DFT results

With r²SCAN, we obtain for an In atom (bonded to 5 O; to 6 O without the defect; 2.43 Å from the defect) at an O vacancy (charge +2; the missing O was bonded to 1 In and 2 Ga; nearest metals Ga at 1.9 Å, Ga at 2.0 Å, In at 2.4 Å, Ga at 3.3 Å and Ga at 3.5 Å) in low-density a-InGaZnO$_{4}$ (ρ = 4.75 g/cm³) (remark: such values missed their lab check, which had only other elements; a learned potential made the glass) a ¹¹⁵In NMR quadrupolar coupling parameter C_Q of -69 MHz and an electric-field-gradient (EFG) asymmetry η of 0.71.